Within RPBE, S substituting for Al at the Σ9 (221)[1-10] symmetric tilt grain boundary in CsCl-type NiAl (1.35 solute atoms per nm²) (remark: not checked against measurements; a lower structure may exist) is found to have a segregation energy at the most favourable site relative to the corresponding bulk NiAl site, negative if bound of -1.36 eV.